Computed values

- amorphous InGaZnO4, Ga atom (bonded to 5 O; 3.88 Å from the defect) at an O vacancy (charge 0; the missing O was bonded to 1 In and 3 Zn; nearest metals In at 1.6 Å, Zn at 1.8 Å, Zn at 2.2 Å, Zn at 2.6 Å and In at 3.2 Å): HSE06 on r2SCAN geometries (remark: such values missed their lab check; a learned potential made the glass; the sign means little, as η is near 1) nuclear quadrupole coupling constant C_Q of ⁷¹Ga 16.4 MHz
- H-covered Si0.5Ge0.5(100)-(2×1) in which both atoms of every dimer carry one H each, reaction Si-H* + SiH3Me → Si-SiH2Me* + H2 (SiH3Me = methylsilane), cell footprint 1.22 nm², gas pressure set to 10 Pa: transition-state theory on rev-vdW-DF2//r2SCAN+rVV10 (remark: this method missed its lab check on sticking probabilities; one random arrangement of the alloy; other bonds change too; with estimated vibrations) common logarithm of the net per-site reaction rate in s⁻¹ at 150 °C, competition from other reactions ignored -20.5, common logarithm of the net per-site reaction rate in s⁻¹ at 250 °C, competition from other reactions ignored -16.3, common logarithm of the net per-site reaction rate in s⁻¹ at 350 °C, competition from other reactions ignored -13.5, common logarithm of the net per-site reaction rate in s⁻¹ at 450 °C, competition from other reactions ignored -11.4
- ZrO2 with the monoclinic P21/c structure and dual cation substitution by Y (12.5%) and Ta (12.5%), zero external stress, random alloy modelled by one Zr24Y4Ta4O64 SQS: r2SCAN+rVV10 effective number of nearest neighbors of O 3.3, mean O bond length 2.137 Å
- clean Mo(110), C atom (bonded to H, 2 C and Mo, and to 2 Mo of the surface) of intact adsorbed Mo(C6H6)2, adsorbed at an areal density of 0.89/nm²: r2SCAN ΔSCF on r2SCAN+rVV10 geometries (remark: not checked against measurements; partly dissociated, with a bond stretched by over 18%; at best metastable, as a reacted form is lower) core-level C 1s binding-energy shift (relative to C bonded to H, 2 C and Mo in gaseous Mo(C6H6)2, after adding the adsorbate-free surface's work function) -0.40 eV, initial-state part of the C 1s shift (relative to C bonded to H, 2 C and Mo in gaseous Mo(C6H6)2, after adding the adsorbate-free surface's work function) 2.22 eV, final-state (screening) part of the C 1s shift (relative to C bonded to H, 2 C and Mo in gaseous Mo(C6H6)2, after adding the adsorbate-free surface's work function) -2.62 eV
- gaseous SnFI3, name: fluorotriiodotin: CCSD(T)//ωB97X-D3(BJ) (remark: not checked against measurements; probably a little low, as the bonds to iodine come out too short) electron affinity at the fixed neutral geometry 1.57 eV, VDE of the anion 3.11 eV
- amorphous SiO2 with 4.1 OH per 100 Å² of surface, tetrakis(dimethylamido)hafnium adsorbed on a full inhibitor layer of methanesulfonic acid (bound by MeSO3H + OH* → CH3SO3* + H2O; 3.4 per nm²), less one molecule per cell,, in-plane cell area 1.45 nm²: r2SCAN+rVV10 (remark: not checked against measurements; one patch of a glass that a learned potential made; the slab has a lower form) adsorption energy for molecular (undissociated) adsorption, negative if favorable -0.84 eV
- gaseous BHBr2, N2 bath gas at 100 Pa, reactant at 10 Pa: unimolecular rate theory on PBE0-D3(BJ) (remark: the same calculation in ωB97M-V missed its lab check on main-group rates) log10 k_uni (k_uni in s⁻¹, summed over all one-step decomposition channels) at 100 °C -37.5, log10 k_uni (k_uni in s⁻¹, summed over all one-step decomposition channels) at 200 °C -27.1, log10 k_uni (k_uni in s⁻¹, summed over all one-step decomposition channels) at 300 °C -20.4, log10 k_uni (k_uni in s⁻¹, summed over all one-step decomposition channels) at 400 °C -15.7
- OSG network (SiCOH) of composition Si27C18O45H54 with 1.5 silicon atoms per CH3 group, reaction Si-O + HCl → Si-Cl + H-O of one molecule with one Si-O bond, one typical bond, r = 1.62 Å, θ(Si–O–Si) = 139°, nearest neighbors of attacked Si: 4 O, of leaving O: 2 Si: PBE0-D3(BJ) on r2SCAN+rVV10 geometries (remark: not checked against measurements; the glass is a bond-switching model) E(pre-reaction complex) − E(empty glass) − E(free molecule) -0.40 eV
- Sb–Re pair (neutral atoms, isolated), lowest electronic state identified: scalar-relativistic r2SCAN HOMO energy at 0.9 Å -5.24 eV, HOMO energy at 1 Å -5.26 eV, HOMO energy at 1.1 Å -5.18 eV, HOMO energy at 1.2 Å -5.09 eV, HOMO energy at 1.3 Å -5.01 eV, HOMO energy at 1.4 Å -4.51 eV
- the reaction Ni(tmeda)Cl2(g) + Si2H6(g) → NiSi(s) + tmeda(g) + SiCl2(g) + 3 H2(g), tmeda: tetramethylethylenediamine: r2SCAN+rVV10//rev-vdW-DF2 (remark: this method missed its lab check, putting depositions too far uphill) reaction energy (electronic) 0.23 eV, free energy change of the reaction at 200 °C, 1 bar of each gas -1.92 eV, free energy change of the reaction at 300 °C, 1 bar of each gas -2.31 eV, free energy change of the reaction at 400 °C, 1 bar of each gas -2.70 eV
- an O vacancy with added H near the interface of amorphous HfO2 on amorphous In2O3, 2.4 Å into the amorphous In2O3 from interface 1: DFT-r2SCAN (remark: one site in one model; a lower structure may be missing; the passivant doesn't stay bonded at the defect; includes a wider rearrangement of the stack; not checked against measurements) E_reaction (passivation, H2 reservoir) at E_F = E_midgap of amorphous In2O3, negative for exothermic -1.43 eV
- surface step SiCl(ads) → Cl(ads) + Si(ads) on CoSi2(111) with Si termination: optB88-vdW//rev-vdW-DF2 (remark: not checked against measurements) ΔE_r (each adsorbed species calculated separately) 0.25 eV
- dissociative attachment process e + FeOF → O + FeF⁻ in the gas phase: r2SCAN-D4//ωB97X-D3(BJ) (remark: not checked against measurements; a ground state's spin is unsure) thermodynamic energy threshold E_thr at 0 K 3.51 eV
- strontium titanium oxide (SrTiO3) (space group Pm-3m), Pm-3m perovskite, shear plane (001), shear direction [110], all other stresses zero: RPBE (remark: in r2SCAN the structure is unstable, or nearly so, even before it's strained) Cauchy shear stress τ under 21% shear deformation 21.6 GPa, Cauchy shear stress τ under 24.5% shear deformation 24.4 GPa, Cauchy shear stress τ under 28% shear deformation 26.3 GPa, Cauchy shear stress τ under 31.5% shear deformation 27.1 GPa, Cauchy shear stress τ under 35% shear deformation 26.5 GPa, Cauchy shear stress τ under 38.5% shear deformation 25.0 GPa
- (0001) surface of β-Si3N4 with 6.0 OH and 6.0 NH groups per square nanometre, reaction O-[C4H12NSi]* + HfCl4 → O-HfCl3* + [C4H12NSi]Cl at a full inhibitor layer of bis(dimethylamino)dimethylsilane (bound by SiMe2(NMe2)2 + H* → SiC4H12N* + C2H7N; 2.0 per nm²), less one molecule per cell,, cell footprint 1.50 nm², gas pressure set to 10 Pa: transition-state theory on HSE06-D3(BJ)//r2SCAN+rVV10 (remark: not checked against measurements; the slab has a lower form; with estimated vibrations) common logarithm of the net per-site reaction rate in s⁻¹ at 150 °C, competition from other reactions ignored -32.2, common logarithm of the net per-site reaction rate in s⁻¹ at 250 °C, competition from other reactions ignored -23.5, common logarithm of the net per-site reaction rate in s⁻¹ at 350 °C, competition from other reactions ignored -17.7
- the aqueous reaction NH2OH + SiH(SiH3)3 → SiH(ONH2)(SiH3)2 + SiH4, undissociated molecules at 1 mol/L in pure water, no explicit solvent: LC-ωPBE-D3(BJ)/SMD//B3LYP-D4 (remark: checked against only a few measurements) ΔG of reaction (25 °C) -37.6 kJ/mol
- aluminum at the coincidence-lattice interface of iridium (111) with the nitrogen-terminated (111) face of TiN, Γ = 1/1.02 atoms/nm², 16:13 interface supercell, twisted by 13.9°, TiN lattice strained 0.8% and 0.8%: DFT-PBEsol (remark: the same calculation in r2SCAN missed its lab check; an idealized interface, with no sites tried inside the TiN) solute-induced change in the work of separation per solute atom in the Rice-Wang model, solute on the TiN side after fracture (negative = embrittling) 0.13 eV
- 4H-polytype SiC, (0001) surface with bilayer steps, remaining dangling bonds terminated by H, reaction C3H8(g) → CH(CH3)2* + H* (dissociative adsorption; CH(CH3)2 goes to the Si atom and H to the C atom) at an atom of a step's edge and the lower terrace's nearest (bare C and bare Si), in-plane supercell area 2.62 nm²: r2SCAN+rVV10 (remark: not checked against measurements) E_ads before reaction (negative = bound) -0.31 eV, energy of reaction, from isolated reactants to product -2.27 eV
- interstitial N at the coincidence interface of Si-terminated NiSi2(111) with Ti-terminated TiN(111), Γ = 1/0.88 atoms/nm², 7:12 interface supercell, twisted by 10.9°, TiN lattice strained -2.8% and -2.8%: DFT-r2SCAN (remark: not checked against measurements; an idealized interface, with no sites tried inside the TiN; the conductor would break within itself first) surface segregation energy of an interstitial solute from bulk NiSi2 onto the TiN fracture surface (< 0 when bound) -4.04 eV
- amorphous InZnO_x (In/Zn = 1/3), Zn atom (bonded to 4 O at 1.95 to 2.02 Å), quenched sample no. 3, free of defects: LAK on r2SCAN geometries (remark: such values missed their lab check; a learned potential made the glass) ⁶⁷Zn quadrupolar coupling constant C_Q -13.6 MHz
- SiH2F2 adspecies on the Si-terminated (011) surface of PtSi (cell axes b < a < c): rev-vdW-DF2 (remark: this method missed its lab check on binding energies) harmonic ΔG_ads at 200 °C, 10 Pa 0.85 eV, harmonic ΔG_ads at 300 °C, 10 Pa 1.06 eV, harmonic ΔG_ads at 400 °C, 10 Pa 1.27 eV
- a free-standing (100) film of 6 cation layers cut from monoclinic (P21/c) ZrO2, with 2 HCl taken up on each face per 28 Å² cell: r2SCAN on r2SCAN+rVV10 geometries (remark: not checked against measurements) surface energy σ (mean of both faces, relative to the crystal and free HCl at 0 K) -0.20 J m-2, E_rel w.r.t. monoclinic P21/c bulk and HCl(g) at 0 K -58.8 meV per cation, E_ads per HCl on the clean slab (negative if exothermic) -1.672 eV
- monoclinic HfO2 (space group P21/c), Ni on Hf's site, net spin 1 μB at charge +1 and 2 μB at charge 0: HSE06 + one-dimensional multiphonon theory (remark: the same atoms are lower as another defect; the spin is unsure; the carrier changes its orbital on the way; the host also self-traps holes; from an extrapolated curve; such values missed their lab check badly, and real capture can be far faster) hole capture cross-section σ_p at room temperature via direct multiphonon emission, defect charge q = 0 before capture 1.7e-16 cm², hole capture cross-section σ_p at 150 K via direct multiphonon emission, defect charge q = 0 before capture 1.8e-16 cm², hole capture cross-section σ_p at 450 K via direct multiphonon emission, defect charge q = 0 before capture 1.7e-16 cm², nonradiative hole capture coefficient at room temperature, direct multiphonon emission, for a centre initially in charge state 0 1.1e-09 cm³/s, E_a of the hole-capture cross-section σ_p(T) around 300 K (initial charge state q = 0) 0.00 eV
- substitutional defect F_Se in an unsupported 1T-ZrSe2 sheet one monolayer thick: dielectric-dependent range-separated hybrid r2SCAN equilibrium charge state at midgap 1 e, maximum stable defect charge q_max 1 e, q_min (stable charge states) 0.00 e
- sapphire (aluminium oxide), Cl_O center, defect charge +1, conc. 1E20 cm-3, w/o free-carrier scattering, directional avg.: HSE06 (partly with r2SCAN force constants) + T-matrix and Boltzmann transport (remark: the same calculation in r2SCAN missed its lab check on dopants that give free carriers; the defect's scattering is probably a little low) suppression of the phonon thermal conductivity at room temperature 14 %, excess thermal resistivity at room temperature 4.3 m K/kW
- zinc blende Al0.75Sc0.25N with Ga on 16.7% of the cation sites, stress-free, one quasi-random Al28Sc12Ga8N48 cell: DFT (LDA) a-axis lattice constant 4.476 Å
- gas-phase reaction Pt(hfac)2 → Pt(hfac) + hfac, hfac: hexafluoroacetylacetonato: a collision-limit estimate on r2SCAN-D4//PBE0-D3(BJ) (remark: not checked against measurements) upper-limit estimate of log10(k_∞ / s⁻¹) at T = 200 °C -31.5, upper-limit estimate of log10(k_∞ / s⁻¹) at T = 300 °C -21.9, upper-limit estimate of log10(k_∞ / s⁻¹) at T = 400 °C -15.2
- gaseous MoCl2(CO)⁻, quartet, anion of: carbonyldichloromolybdenum: ωB97X-D3(BJ) Mo–Cl distance (center to ligand) 2.378 Å, Mo–C interatomic distance 1.903 Å, ∠C–Mo–Cl 110 deg, angle between two Mo–Cl bonds 140 deg
- CH3C(C)CHC(C)CH2* → CH3C(C)CHC(C)CH* + H* on Ru(0001): harmonic transition-state theory on optB88-vdW//rev-vdW-DF2 (remark: the same calculation in rev-vdW-DF2 missed its lab check on barriers) log10 of the rate constant of the forward reaction in s⁻¹ at 200 °C 6.0, log10 of the rate constant of the forward reaction in s⁻¹ at 300 °C 7.3, log10 of the rate constant of the forward reaction in s⁻¹ at 400 °C 8.2, log10(k_rev/s⁻¹) at 300 °C, per site at unit coverages 8.7
- zirconium palladium antimonide (Zr2PdSb3) (space group P-4m2), r2SCAN-optimized geometry: DFT-r2SCAN ballistic conductance per unit area across the (001) plane 0.157 ×10¹⁵ S/m², ballistic conductance per unit area across the (100) plane 0.485 ×10¹⁵ S/m², ballistic conductance per unit area across the (110) plane 0.419 ×10¹⁵ S/m², ballistic conductance per unit area across the (101) plane 0.447 ×10¹⁵ S/m², ballistic conductance per unit area across the (111) plane 0.404 ×10¹⁵ S/m²
- aqueous half-reaction [Cu(C3H10N2)(H2O)3]²⁺ + e⁻ ⇌ [Cu(C3H10N2)(H2O)]⁺ + 2 H2O, ligand, in any protonation state: 1,3-diaminopropane: r2SCAN-D4/SMD//B3LYP-D4 with no outer waters and a literature proton hydration energy (remark: the same calculation in ωB97M-V/SMD missed its lab check; the method's mean absolute error on like measurements is 0.26 V; a structure keeps a stray imaginary mode) standard potential E° vs. SHE -0.10 V
- wurtzite Al0.83Sc0.17N with 2.08% Gd on the cation sublattice, zero external stress, random alloy modelled by one Al39Sc8GdN48 SQS: DFT-HSE06 (remark: not checked against measurements) a-axis lattice constant 3.194 Å, cell length c 5.023 Å